r2SCAN gives cubic CrSi2N4 [Fd-3m, cubic] a B_0 of 288 GPa.
r2SCAN gives monoclinic Mn2Al2O7 [P2/m, monoclinic] a B_0 of 209 GPa.
r²SCAN+rVV10 predicts that monoclinic LaSbTe3 [P21, monoclinic] has a formation enthalpy of -1.0 eV per atom.
PBEsol predicts that tetragonal LaFeZn2Ga4 [P-4m2, tetragonal] has a crystal density of 7.08 g/cm³, a signed distance to the hull of all other phases (positive above) of 142 meV per atom and a D(E_F) of 0.43 per eV per atom.
r2SCAN gives rhombohedral Tl3PbNi4O14 [R-3m, rhombohedral] a crystal density of 9.02 g/cm³, a cohesive energy of 3.95 eV per atom and a D(E_F) of 0.349 per eV per atom.
r2SCAN gives orthorhombic Ti3ZnN [Cmcm, orthorhombic] a B_0 of 160 GPa.
r2SCAN predicts that trigonal tantalum(III) nitride [P3m1, trigonal] has a shear modulus μ of 245 GPa and an E of 600 GPa. As measured, TaN (ε, P-62m) has a Young's modulus of 575.65 GPa (293 K).
r²SCAN+rVV10 gives orthorhombic Bi2MgSnO8 [Imm2, orthorhombic] a crystal density of 7.62 g/cm³, a signed distance to the hull of all other phases (positive above) of 37 meV per atom and a cohesive energy of 4.32 eV per atom.
r2SCAN gives orthorhombic BaAgZnO3 [Amm2, orthorhombic] a magnetic moment of 0.0 μ_B/atom.
PBEsol+DMFT at 600 K gives monoclinic KSr2RuNb2O9 [P2/m, monoclinic] (double counting: following, bands: pbesol, kelvin: 600) a magnetic-ion PDOS normalized to the total DOS at the poorer DMFT gap edge (0 when the gap is absent or determined by a wide band) of 0.00 %.
HSE06 gives monoclinic La2CuTiO6 [C2/c, monoclinic] a formation enthalpy of -2.9 eV per atom.
r2SCAN gives orthorhombic ZrFeAl4 [Cmme, orthorhombic] a formation enthalpy of -0.4 eV per atom.
r²SCAN+rVV10 predicts that tetragonal NiPtS2 [P41, tetragonal] has a formation enthalpy of -0.5 eV per atom.
r2SCAN predicts that rhombohedral Mg2ZrO3 [R-3, rhombohedral] (remark: the magnetic order is undecided) has a maximum local moment m_max of 0.12 Bohr magnetons, a μ_0M_s of 0.06 T and an unsigned degree of spin polarisation at E_F of 100 %.
HSE06 gives hexagonal stannic sulfide [P63/mmc, hexagonal] a calculated energy gap of 1.0 eV. Experiment gives SnS2 (hexagonal, P-3m1) a band gap of 2.22 eV (300 K).
r2SCAN gives orthorhombic SrPtAs2O5 [Cmc21, orthorhombic] a magnetic moment of 0.0 μ_B/atom.
r2SCAN gives SrScCoRuAg [P1] a crystal density of 6.18 g/cm³, a signed distance to the hull of all other phases (positive above) of 58 meV per atom, a cohesive energy of 4.22 eV per atom and a D(E_F) of 0.70 per eV per atom.
r2SCAN predicts that monoclinic Ga2MoO6 [P2/c, monoclinic] has a calculated energy gap of 2.2 eV.
r2SCAN predicts that tetragonal Cr7N [P4/mmm, tetragonal] has a maximum local moment m_max of 3.29 Bohr magnetons, a μ_0M_s of 0.56 T and an unsigned degree of spin polarisation at E_F of 28 %.
r2SCAN predicts that tetragonal Zn3InSi [I4mm, tetragonal] has a calculated energy gap of 0.0 eV.
r2SCAN predicts that trigonal Ga2WN4 [P3m1, trigonal] has a formation enthalpy of -0.4 eV per atom.
r²SCAN+rVV10 gives tetragonal BaAgSb [I41md, tetragonal] a formation enthalpy of -0.9 eV per atom.
r²SCAN+rVV10 predicts that zinc-blende SnSi (NM calculation) has a crystal density of 4.52 g/cm³ and a cohesive energy of 4.00 eV per atom.
HSE06 predicts that trigonal PbSnMoO6 [P3, trigonal] has a calculated energy gap of 2.4 eV.